Simulation summary

We ran RPBE on Ag at the [1-10]-tilt Σ11 (332) symmetric grain boundary in fcc Cu (GB solute coverage = 0.83 atoms nm⁻²) (remark: the same calculation in r2SCAN missed its lab check) and found that its segregation energy from its most stable site in bulk Cu (negative if bound) (most stable site) is -0.39 eV.